compound & space group & case & theory & remark & result \\
\hline
ordered Sr$_{3.5}$Ca$_{0.5}$Ta$_{3}$VO$_{12}$ & R32 & wavelength: 555, thickness: 200 & r2SCAN & - & lowest principal plasma energy 2.05 eV; second-largest principal plasma energy ħω_p as a fraction of the largest 0.99; width of the transparency window above the lowest plasmon 0.22 eV; reflectance (555 nm) 5 %; localised surface plasmon Q factor (−ε$_{1}$/ε$_{2}$) for 555 nm light 0.00; CIELAB lightness 33 \\
ZrSr$_{2}$O$_{4}$ & Pbca & - & r2SCAN & without LO-TO splitting & top zone-centre optical mode 781 1/cm \\
Na$_{2}$SbAsSe$_{4}$ & P1 & - & r2SCAN+rVV10 & - & heat of formation -0.69 eV per atom \\
ZnSc$_{3}$B$_{5}$ & Cmcm & - & PBEsol & - & elastic shear modulus 141 GPa; E-modulus 328 GPa \\